crystal & symmetry & system & functional & mean distance to the nearest neighbour [Å] & mean distance from the Sb site to its 6 nearest neighbours [Å] \\
\hline
NiSb & P63/mmc & on the lattice of NiAs & GGA-PBEsol & 2.419 & 2.419 \\